r2SCAN+D3(BJ) predicts that an isolated sheet of tetragonal SnPd5Te2 in I4/mmm (2 layers) (remark: doubtful) has a work function of 4.50 eV.

DFT-HSE06 predicts that Zn substituting for Cu in AgCu2I4 in P-42m (1 in 8) (remark: doubtful: it includes the strain energy of another functional's geometry) has a substitution energy of -1.71 eV.

DFT-r2SCAN predicts that the neutral W_{Zr} defect in trigonal WTa3Zr2C6 in P-3m1 (36-atom cell) (remark: doubtful: the cells may differ in a second way, such as a distortion that only some of them made, so their differences needn't come from the stated change) has a largest shift of a host atom of 0.202 Å.

HSEsol predicts that the (101) surface of Ag9Cu in P4/mmm (11.3 Å film) has a density of states within about 0.2 eV of the Fermi level of 0.241 states/eV per atom.

DFT-HSE06 predicts that the Ag_{Ca} defect in monoclinic FeCaO2Cl in C2/m (1 in 6) (remark: not the ground state; doubtful) has a calculated widest gap near the Fermi level of 1.410 eV.

DFT-HSE06 predicts that the (100) surface of ScTiIr in Pnma (9.7 Å film) has a calculated band gap of 0.00 eV.

DFT-r2SCAN predicts that rhombohedral TiWHf2C4 in R3m has a lattice constant a of 3.177 Å and a lattice constant c of 31.04 Å.

DFT-r2SCAN predicts that the Hg_{Zn} defect (site 1 of 2) in triclinic ZnInBr3 in P1 (1 in 6) (remark: doubtful: it includes the strain energy of another functional's geometry) has a substitution energy of 1.60 eV.